Simulation summary

ZrAuGa2 (P4/mmm, No. 123) was studied in DFT (r2SCAN), where its volume equals 17.5 Å3/atom.

Within r2SCANh, KGe3As3 (Pnma) is found to have a volume of 26.9 Å3/atom.

Within r2SCAN+rVV10, HgN3 (P2_1/c, No. 14) is found to have a volume of 15.8 Å3/atom.

Within hybrid DFT (HSE06), LaTmCu2W4O16 (P1, No. 1) is found to have a volume of 13.0 Å3/atom.

Ca2MgAg3 (P6_3/mmc, No. 194) was studied in DFT (r2SCAN), where its volume equals 22.8 Å3/atom.

La3VO6 (Cmc2_1, No. 36) was studied in hybrid DFT (HSE06), where its volume equals 15.9 Å3/atom.

Within DFT (r2SCAN), Ir4Ge5 (P-4c2, No. 116) is found to have a volume of 16.2 Å3/atom.

MgZn2S3 (Cmc21) was studied in DFT (r2SCAN), where its volume equals 20.6 Å3/atom.

NaGaGeS4 (I-4, No. 82) was studied in r2SCAN+rVV10, where its volume equals 23.0 Å3/atom.

NaBrO2 (P2_1/c, No. 14) was studied in DFT (r2SCAN), where its volume equals 16.8 Å3/atom.

Within r2SCAN+rVV10, Ag32Sn7RuSe32 (Cm) is found to have a volume of 24.1 Å3/atom.

Within DFT (r2SCAN), TiWTc2 (Fm-3m, No. 225) is found to have a volume of 14.9 Å3/atom.